Simulation summary

According to HSE06//r²SCAN+rVV10, the removal of one surface atom as SiF2(g) on Si(111), with one Cl on each top Si atom, after replacing 5.2 Cl per nm² by F (1.15 nm² cell) (remark: not checked against measurements; an upper bound) has a removal energy (at the easiest site found, with any ligands taken from the surface) of 5.14 eV.
At the RPBE//r²SCAN+rVV10 level, the removal of one surface atom as H2O(g) on fully dehydroxylated, siloxane-bridged α-quartz SiO$_{2}$(0001) following uptake of 4.9 HCl/nm² on the clean surface (surface area of 1.44 nm² per cell) (remark: not checked against measurements; a rebuilt layer, which a real surface needn't reach; an upper bound) shows a removal energy (at the easiest site found, with any ligands taken from the surface) of 0.30 eV.
According to RPBE//r²SCAN+rVV10, the removal of one surface atom as SiBr(g) on initially bare Si0.5Ge0.5(100), with buckled dimers (p(2×2)), after adsorbing 1.6 Br per nm² (1.23 nm² cell) (remark: not checked against measurements; an upper bound; one random arrangement of the alloy) has a removal energy (at the easiest site found, with any ligands taken from the surface) of 3.94 eV.
At the RPBE//r²SCAN+rVV10 level, the removal of one surface atom as AlI3(g) on initially clean NiAl(110) after adsorption of 13.0 I atoms per nm² (surface area of 0.92 nm² per cell) (remark: not checked against measurements; a rebuilt layer, which a real surface needn't reach; an upper bound) shows a removal energy (at the easiest site found, with any ligands taken from the surface) of -2.14 eV.
According to r²SCAN+rVV10, the removal of one surface atom as HfCl4(g) on initially bare monoclinic HfO$_{2}$ ($\bar{1}$11) surface after exchanging 1.5 O nm⁻² for 2 Cl apiece (surface area of 1.31 nm² per cell) (remark: not checked against measurements; an upper bound) has a removal energy (at the easiest site found, with any ligands taken from the surface) of 8.56 eV.
According to RPBE//r²SCAN+rVV10, the removal of one surface atom as H2O(g) on rearranged form of amorphous Al2O3 with OH, after adsorbing 1.8 HF per nm² (1.11 nm² cell) (remark: not checked against measurements; a rebuilt layer, which a real surface needn't reach; an upper bound; one patch of a glass that a learned potential made) has a removal energy (at the easiest site found, with any ligands taken from the surface) of 0.27 eV.
According to rev-vdW-DF2//r²SCAN+rVV10, the removal of one surface atom as TiCl4(g) on hydroxylated (001) surface of anatase TiO$_{2}$, carrying 4.7 terminal OH per nm², with 6.2 HCl per nm² adsorbed (surface area of 1.28 nm² per cell) (remark: not checked against measurements; an upper bound) has a removal energy (at the easiest site found, with any ligands taken from the surface) of 2.25 eV.
At the r²SCAN+rVV10 level, the removal of one surface atom as CuCl2(g) on Cl adsorbed on clean Cu(111), coverage 18.2 nm⁻² (surface area of 0.66 nm² per cell) (remark: not checked against measurements; a rebuilt layer, which a real surface needn't reach; an upper bound; r2SCAN+rVV10's magnetism here may be an artefact) shows a removal energy (at the easiest site found, with any ligands taken from the surface) of 2.35 eV.
At the rev-vdW-DF2//r²SCAN+rVV10 level, the removal of one surface atom as InF3(g) on fluorinated bixbyite In$_{2}$O$_{3}$(111) at 3.4 bridging F per square nanometre, following replacement of 3.4 O per square nanometre by 2 F apiece (surface area of 1.78 nm² per cell) (remark: not checked against measurements; a rebuilt layer, which a real surface needn't reach; an upper bound) shows a removal energy (at the easiest site found, with any ligands taken from the surface) of 4.28 eV.
According to r²SCAN+rVV10, the removal of one surface atom as Ru(g) on initially clean RuAl(110) after adsorption of 4.0 Cl atoms per nm² (surface area of 1.00 nm² per cell) (remark: not checked against measurements; an upper bound; r2SCAN+rVV10's magnetism here may be an artefact) has a removal energy (at the easiest site found, with any ligands taken from the surface) of 7.09 eV.
At the RPBE//r²SCAN+rVV10 level, the removal of one surface atom as NH3(g) on AlN(10-10), with one NH2 on each top Al and one H on each top N, after adsorbing 1.1 HCl per nm² (surface area of 0.93 nm² per cell) (remark: not checked against measurements; an upper bound) shows a removal energy (at the easiest site found, with any ligands taken from the surface) of 0.13 eV.
According to r²SCAN+rVV10, the removal of one surface atom as MoBr3(g) on Br adsorbed on clean Mo(110), coverage 14.3 nm⁻² (surface area of 0.84 nm² per cell) (remark: not checked against measurements; a rebuilt layer, which a real surface needn't reach; an upper bound) has a removal energy (at the easiest site found, with any ligands taken from the surface) of 1.39 eV.
According to rev-vdW-DF2//r²SCAN+rVV10, the removal of one surface atom as SiF(g) on 4H-SiC(0001) surface with one OH on every topmost Si atom, after substitution of F for 12.2 OH per nm² (surface area of 0.98 nm² per cell) (remark: not checked against measurements; a rebuilt layer, which a real surface needn't reach; an upper bound; on the hexagonally stacked one of this polytype's two terraces; the starting surface has a lower form) has a removal energy (at the easiest site found, with any ligands taken from the surface) of 9.26 eV.
According to RPBE//r²SCAN+rVV10, the removal of one surface atom as Pt(g) on initially bare Pt(111), after adsorbing 11.2 O per nm² (0.80 nm² cell) (remark: not checked against measurements; a rebuilt layer, which a real surface needn't reach; an upper bound; r2SCAN+rVV10's magnetism here may be an artefact) has a removal energy (at the easiest site found, with any ligands taken from the surface) of 4.73 eV.
According to r²SCAN+rVV10, the removal of one surface atom as GeH(g) on H adsorbed on clean Ge(100)-p(2×2) with tilted dimers, 4.7 atoms/nm² (surface area of 1.28 nm² per cell) (remark: not checked against measurements; an upper bound) has a removal energy (at the easiest site found, with any ligands taken from the surface) of 5.76 eV.
At the HSE06//r²SCAN+rVV10 level, the removal of one surface atom as H2O(g) on rearranged bare β-Ga$_{2}$O$_{3}$(010) after HCl adsorption to a coverage of 5.1 nm⁻² (surface area of 1.37 nm² per cell) (remark: not checked against measurements; a rebuilt layer, which a real surface needn't reach; an upper bound) shows a removal energy (at the easiest site found, with any ligands taken from the surface) of 2.06 eV.
According to rev-vdW-DF2//r²SCAN+rVV10, the removal of one surface atom as Ni(g) on initially bare Ni(111), after adsorbing 19.2 S per nm² (0.62 nm² cell) (remark: not checked against measurements; a rebuilt layer, which a real surface needn't reach; an upper bound; its electronic state is in doubt) has a removal energy (at the easiest site found, with any ligands taken from the surface) of 5.37 eV.
At the rev-vdW-DF2//r²SCAN+rVV10 level, the removal of one surface atom as LaF3(g) on surface-hydroxylated hexagonal La$_{2}$O$_{3}$(0001) with a rearranged, OH-bearing structure, after adsorption of 6.7 × 10¹⁴ HF molecules/cm² (surface area of 1.20 nm² per cell) (remark: not checked against measurements; a rebuilt layer, which a real surface needn't reach; an upper bound) shows a removal energy (at the easiest site found, with any ligands taken from the surface) of 5.22 eV.
According to RPBE//r²SCAN+rVV10, the removal of one surface atom as InF3(g) on initially bare InP(110), after adsorbing 8.2 F per nm² (1.47 nm² cell) (remark: not checked against measurements; a rebuilt layer, which a real surface needn't reach; an upper bound) has a removal energy (at the easiest site found, with any ligands taken from the surface) of 2.41 eV.
According to RPBE//r²SCAN+rVV10, the removal of one surface atom as IrF6(g) on F adsorbed on clean Ir(111), coverage 11.8 nm⁻² (surface area of 0.76 nm² per cell) (remark: not checked against measurements; an upper bound) has a removal energy (at the easiest site found, with any ligands taken from the surface) of 3.21 eV.
At the r²SCAN+rVV10 level, the removal of one surface atom as NO(g) on initially bare TiN(100), after replacing 11.2 N per nm² by 2 O each (surface area of 0.71 nm² per cell) (remark: not checked against measurements; a rebuilt layer, which a real surface needn't reach; an upper bound; r2SCAN+rVV10's magnetism here may be an artefact) shows a removal energy (at the easiest site found, with any ligands taken from the surface) of 9.97 eV.
According to rev-vdW-DF2//r²SCAN+rVV10, the removal of one surface atom as ZnF2(g) on reconstruction of the F-bearing fluorinated (10$\bar{1}$0) face of hexagonal wurtzite ZnO, with 0.7 O removed per nm² and 2 F put in place of each (surface area of 1.34 nm² per cell) (remark: not checked against measurements; a rebuilt layer, which a real surface needn't reach; an upper bound) has a removal energy (at the easiest site found, with any ligands taken from the surface) of 2.69 eV.
According to r²SCAN+rVV10, the removal of one surface atom as Al(g) on H adsorbed on clean Al(100), coverage 9.4 nm⁻² (surface area of 1.27 nm² per cell) (remark: not checked against measurements; an upper bound) has a removal energy (at the easiest site found, with any ligands taken from the surface) of 4.50 eV.